{"formula": "non-crystalline MgAl2O4", "case": "one H2O molecule, at rest in the deepest energy well of a single cell, centered 1.96 Å from the closest atom of the undisturbed matrix, with a closest contact of 1.49 Å between H and O", "xc": "r²SCAN+rVV10", "remark": "a learned potential made the glass; for the intact gas, which may also react with the glass", "harmonic wavenumber of the guest with the glass held still (7th highest mode) [cm-1]": 500, "harmonic wavenumber of the guest with the glass held still (8th highest mode) [cm-1]": 290, "harmonic wavenumber of the guest with the glass held still (9th highest mode) [cm-1]": 180}
{"formula": "non-crystalline GeSe", "case": "one H2O molecule, at rest in the deepest energy well of a single cell, centered 2.83 Å from the closest atom of the undisturbed matrix, with a closest contact of 2.36 Å between H and Se", "xc": "r²SCAN+rVV10", "remark": "a learned potential made the glass", "harmonic wavenumber of the guest with the glass held still (highest mode) [cm-1]": 3750, "harmonic wavenumber of the guest with the glass held still (2nd highest mode) [cm-1]": 3460, "harmonic wavenumber of the guest with the glass held still (3rd highest mode) [cm-1]": 1570, "harmonic wavenumber of the guest with the glass held still (4th highest mode) [cm-1]": 540, "harmonic wavenumber of the guest with the glass held still (5th highest mode) [cm-1]": 390, "harmonic wavenumber of the guest with the glass held still (6th highest mode) [cm-1]": 300}
{"formula": "non-crystalline GeSe2", "case": "one H2 molecule, at rest in the deepest energy well of a single cell, centered 3.56 Å from the closest atom of the undisturbed matrix, with a closest contact of 3.33 Å between H and Se", "xc": "r²SCAN+rVV10", "remark": "a learned potential made the glass", "harmonic wavenumber of the guest with the glass held still (highest mode) [cm-1]": 4330, "harmonic wavenumber of the guest with the glass held still (2nd highest mode) [cm-1]": 230, "harmonic wavenumber of the guest with the glass held still (3rd highest mode) [cm-1]": 150, "harmonic wavenumber of the guest with the glass held still (4th highest mode) [cm-1]": 140, "harmonic wavenumber of the guest with the glass held still (5th highest mode) [cm-1]": 120}
{"formula": "amorphous GeS2", "case": "one NH3 molecule, at one cell's lowest site, centred 2.55 Å from the nearest atom of the undisturbed glass, closest contact N to Ge 2.00 Å, at rest", "xc": "r²SCAN+rVV10", "remark": "a learned potential made the glass", "harmonic wavenumber of the guest with the glass held still (7th highest mode) [cm-1]": 860, "harmonic wavenumber of the guest with the glass held still (8th highest mode) [cm-1]": 800, "harmonic wavenumber of the guest with the glass held still (9th highest mode) [cm-1]": 430, "harmonic wavenumber of the guest with the glass held still (10th highest mode) [cm-1]": 260, "harmonic wavenumber of the guest with the glass held still (11th highest mode) [cm-1]": 190, "harmonic wavenumber of the guest with the glass held still (12th highest mode) [cm-1]": 140}
{"formula": "SiOₓ (amorphous, x = 1.5, cell formula Si44O66)", "case": "one N2 molecule, at rest in the deepest energy well of a single cell, centered 3.05 Å from the closest atom of the undisturbed matrix, with a closest contact of 2.95 Å between N and O", "xc": "r²SCAN+rVV10", "remark": "the glass is a bond-switching model", "harmonic wavenumber of the guest with the glass held still (highest mode) [cm-1]": 2500, "harmonic wavenumber of the guest with the glass held still (2nd highest mode) [cm-1]": 140, "harmonic wavenumber of the guest with the glass held still (3rd highest mode) [cm-1]": 110, "harmonic wavenumber of the guest with the glass held still (4th highest mode) [cm-1]": 100, "harmonic wavenumber of the guest with the glass held still (5th highest mode) [cm-1]": 90, "harmonic wavenumber of the guest with the glass held still (6th highest mode) [cm-1]": 50}
{"formula": "non-crystalline LaAlO3", "case": "one Ne atom, at rest in the deepest energy well of a single cell, centered 2.4 Å from the closest atom of the undisturbed matrix, with a closest contact of 2.60 Å between Ne and O", "xc": "r²SCAN+rVV10", "remark": "a learned potential made the glass", "harmonic wavenumber of the guest with the glass held still (highest mode) [cm-1]": 190, "harmonic wavenumber of the guest with the glass held still (2nd highest mode) [cm-1]": 160, "harmonic wavenumber of the guest with the glass held still (3rd highest mode) [cm-1]": 50}
{"formula": "non-crystalline Sc2O3", "case": "one N2 molecule, at rest in the deepest energy well of a single cell, centered 0.87 Å from the closest atom of the undisturbed matrix, with a closest contact of 2.30 Å between N and Sc", "xc": "r²SCAN+rVV10", "remark": "a learned potential made the glass; bonds of the glass change; for the intact gas, which may also react with the glass", "harmonic wavenumber of the guest with the glass held still (highest mode) [cm-1]": 2430, "harmonic wavenumber of the guest with the glass held still (2nd highest mode) [cm-1]": 370, "harmonic wavenumber of the guest with the glass held still (3rd highest mode) [cm-1]": 330, "harmonic wavenumber of the guest with the glass held still (4th highest mode) [cm-1]": 280, "harmonic wavenumber of the guest with the glass held still (5th highest mode) [cm-1]": 240, "harmonic wavenumber of the guest with the glass held still (6th highest mode) [cm-1]": 170}
{"formula": "non-crystalline As2Se3", "case": "one CH4 molecule, at one cell's bottleneck, in a ring of 6 As and 5 Se atoms, centred 2.08 Å from the nearest atom of the undisturbed glass, closest contact H to As 2.60 Å, at the transition state", "xc": "r²SCAN+rVV10", "remark": "a learned potential made the glass; one of the path's saddles is unconfirmed, so the barrier may be too low; a lower path may be missing", "harmonic wavenumber of the guest with the glass held still (13th highest mode) [cm-1]": 260, "harmonic wavenumber of the guest with the glass held still (14th highest mode) [cm-1]": 190}
{"formula": "non-crystalline HfAl2O5", "case": "one Ne atom, at rest in the deepest energy well of a single cell, centered 2.3 Å from the closest atom of the undisturbed matrix, with a closest contact of 2.46 Å between Ne and O", "xc": "r²SCAN+rVV10", "remark": "a learned potential made the glass", "harmonic wavenumber of the guest with the glass held still (highest mode) [cm-1]": 240, "harmonic wavenumber of the guest with the glass held still (2nd highest mode) [cm-1]": 210, "harmonic wavenumber of the guest with the glass held still (3rd highest mode) [cm-1]": 180}
{"formula": "amorphous Si4O5N2", "case": "one NH3 molecule, at one cell's bottleneck, in a ring of 8 Si, 3 N and 5 O atoms, centred 2.03 Å from the nearest atom of the undisturbed glass, closest contact H to O 1.94 Å, at the transition state", "xc": "r²SCAN+rVV10", "remark": "a learned potential made the glass; a lower path may be missing", "harmonic wavenumber of the guest with the glass held still (7th highest mode) [cm-1]": 740, "harmonic wavenumber of the guest with the glass held still (8th highest mode) [cm-1]": 460, "harmonic wavenumber of the guest with the glass held still (9th highest mode) [cm-1]": 400, "harmonic wavenumber of the guest with the glass held still (10th highest mode) [cm-1]": 310, "harmonic wavenumber of the guest with the glass held still (11th highest mode) [cm-1]": 220}
{"formula": "non-crystalline Hf2Si2O5N2", "case": "one N2 molecule, at rest in the deepest energy well of a single cell, centered 3.06 Å from the closest atom of the undisturbed matrix, with a closest contact of 2.63 Å between N and Hf", "xc": "r²SCAN+rVV10", "remark": "a learned potential made the glass", "harmonic wavenumber of the guest with the glass held still (highest mode) [cm-1]": 2490, "harmonic wavenumber of the guest with the glass held still (2nd highest mode) [cm-1]": 210, "harmonic wavenumber of the guest with the glass held still (3rd highest mode) [cm-1]": 180, "harmonic wavenumber of the guest with the glass held still (4th highest mode) [cm-1]": 130, "harmonic wavenumber of the guest with the glass held still (5th highest mode) [cm-1]": 120, "harmonic wavenumber of the guest with the glass held still (6th highest mode) [cm-1]": 90}
{"formula": "amorphous MgSiO3", "case": "one H2O molecule, at one cell's bottleneck, in a ring of 2 Mg, 5 Si and 7 O atoms, centred 1.65 Å from the nearest atom of the undisturbed glass, closest contact H to O 1.65 Å, at the transition state", "xc": "r²SCAN+rVV10", "remark": "a learned potential made the glass; for the intact gas, which may also react with the glass; a lower path may be missing", "harmonic wavenumber of the guest with the glass held still (7th highest mode) [cm-1]": 380, "harmonic wavenumber of the guest with the glass held still (8th highest mode) [cm-1]": 320}